Calculated properties

gallium zinc oxide (amorphous, 5 Ga per 1 Zn), O atom (bonded to 2 Ga and 1 Zn; 2.99 Å from the defect) at an O vacancy holding one H (charge -1; as H on metal; the missing O was bonded to 3 Ga; nearest metals Ga at 1.9 Å, Ga at 2.0 Å, Ga at 2.5 Å, Ga at 2.9 Å and Zn at 3.0 Å) by HSE06 on r2SCAN geometries (remark: such values missed their lab check; a learned potential made the glass; metals trap two of the electrons; includes a lasting rearrangement of the glass; the sign means little, as η is near 1) => ¹⁷O quadrupole coupling constant (C_Q) 4.77 MHz
amorphous In-Ga-Zn-O (In:Ga:Zn = 2:3:1), O atom (bonded to 3 In; 2.82 Å from the defect) at an O vacancy holding one H (charge -1; as H on metal; the missing O was bonded to 2 In, 1 Ga and 1 Zn; nearest metals In at 2.1 Å, Zn at 2.1 Å, Ga at 2.3 Å, In at 2.9 Å and Ga at 3.4 Å) by HSE06 on r2SCAN geometries (remark: such values missed their lab check; a learned potential made the glass; it may ionize in a larger cell; metals trap two of the electrons, and in HSE06 such forms are almost never as stable as charge +1) => ¹⁷O quadrupole coupling constant (C_Q) 5.84 MHz
amorphous In-Ga-Zn-O (In:Ga:Zn = 1:2:1), O atom (bonded to 1 In, 1 Ga and 1 Zn; 2.81 Å from the defect) at an O vacancy holding one H (charge +1; as H on metal; the missing O was bonded to 2 Ga and 1 Zn; nearest metals Ga at 1.6 Å, Zn at 2.6 Å, Ga at 2.7 Å, Ga at 2.9 Å and Ga at 3.1 Å) by HSE06 on r2SCAN geometries (remark: such values missed their lab check; a learned potential made the glass) => ¹⁷O quadrupole coupling constant (C_Q) 5.17 MHz
amorphous In-Ga-Zn-O (In:Ga:Zn = 5:1:6), O atom (bonded to 3 In and 1 Zn; 3.27 Å from the defect) at an O vacancy with one H 2.6 Å away (charge -1; as H on metal; the missing O was bonded to 2 In and 2 Zn; the metals nearest to the vacant site are In at 1.6 Å, In at 1.9 Å, Zn at 2.6 Å, Zn at 2.7 Å and Zn at 2.9 Å) by LAK on r2SCAN geometries (remark: such values missed their lab check; a learned potential made the glass; it may ionize in a larger cell; metals trap two of the electrons, and in HSE06 such forms are almost never as stable as charge +1) => ¹⁷O quadrupole coupling constant (C_Q) 2.76 MHz
amorphous In-Ga-Zn-O (In:Ga:Zn = 1:3:2), O atom (bonded to 3 Ga; 3.88 Å from the defect) at interstitial H (charge +1; as a hydroxyl; nearest metals Zn at 2.3 Å, Ga at 2.3 Å, Zn at 2.8 Å, Ga at 2.9 Å and Ga at 3.0 Å) by DFT (r2SCAN) (remark: such values missed their lab check; a learned potential made the glass; includes a lasting rearrangement of the glass) => ¹⁷O quadrupole coupling constant (C_Q) 4.63 MHz, electric field gradient asymmetry parameter 0.49
amorphous In-Ga-Zn-O (In:Ga:Zn = 2:1:3), O atom (bonded to 2 In and 2 Zn; 3.60 Å from the defect) at interstitial H (charge -1; as H on metal; nearest metals Zn at 1.5 Å, Zn at 1.8 Å, Zn at 1.9 Å, Zn at 2.9 Å and Zn at 3.4 Å) by LAK on r2SCAN geometries (remark: such values missed their lab check; a learned potential made the glass; usually not the lowest form at this charge; includes a lasting rearrangement of the glass) => ¹⁷O quadrupole coupling constant (C_Q) -1.80 MHz
indium gallium oxide (amorphous, 1 In per 2 Ga), O atom (neighbours Ga at 1.78 Å (which has 4 O), In at 2.14 Å (4 O), In at 2.16 Å (6 O); 2.72 Å from the defect) at an O vacancy holding one H (charge -1; as H on metal; the missing O was bonded to 3 Ga; nearest metals Ga at 1.6 Å, In at 2.2 Å, Ga at 2.3 Å, Ga at 2.9 Å and Ga at 3.4 Å) by DFT (r2SCAN) (remark: such values missed their lab check; a learned potential made the glass; metals trap two of the electrons, and in HSE06 such forms are almost never as stable as charge +1) => ¹⁷O quadrupole coupling constant (C_Q) 4.31 MHz, electric field gradient asymmetry parameter 0.83
indium zinc oxide (amorphous, 2 In per 1 Zn), O atom (bonded to 2 In and 1 Zn at 2.07 to 2.10 Å), defect-free, quenched sample 4 by r2SCAN with semicore states (remark: such values missed their lab check; a learned potential made the glass; the sign means little, as η is near 1) => ¹⁷O quadrupole coupling constant (C_Q) -1.33 MHz
indium zinc oxide (amorphous, 5 In per 1 Zn), O atom (bonded to 3 In; 3.00 Å from the defect) at an O vacancy (charge +2; the missing O was bonded to 4 In; nearest metals In at 2.4 Å, In at 2.4 Å, In at 2.6 Å, In at 2.7 Å and In at 3.6 Å) by LAK on r2SCAN geometries (remark: such values missed their lab check; a learned potential made the glass) => ¹⁷O quadrupole coupling constant (C_Q) 3.94 MHz
amorphous In-Ga-Zn oxide (In:Ga:Zn = 1:4:1), O atom (bonded to 3 Ga at 1.81 to 1.91 Å), defect-free, quenched sample 8 by r2SCAN with semicore states (remark: such values missed their lab check; a learned potential made the glass) => ¹⁷O quadrupole coupling constant (C_Q) 5.19 MHz
amorphous Ga-Zn oxide (Ga:Zn = 2:1), O atom (bonded to 2 Ga and 1 Zn; 2.84 Å from the defect) at an O vacancy holding one H (charge -1; as H on metal; the missing O was bonded to 2 Ga and 1 Zn; nearest metals Ga at 1.7 Å, Zn at 2.0 Å, Ga at 2.5 Å, Zn at 3.0 Å and Ga at 3.1 Å) by HSE06 on r2SCAN geometries (remark: such values missed their lab check; a learned potential made the glass; metals trap two of the electrons) => ¹⁷O quadrupole coupling constant (C_Q) 5.84 MHz
gallium zinc oxide (amorphous, 1 Ga per 1 Zn), O atom (bonded to 1 Ga and 2 Zn; 3.13 Å from the defect) at interstitial H (charge -1; as a hydroxyl; nearest metals Ga at 2.3 Å, Zn at 2.4 Å, Zn at 2.6 Å, Zn at 2.7 Å and Zn at 2.9 Å) by DFT (r2SCAN) (remark: such values missed their lab check; a learned potential made the glass; metals trap two of the electrons) => ¹⁷O quadrupole coupling constant (C_Q) 5.40 MHz, electric field gradient asymmetry parameter 0.52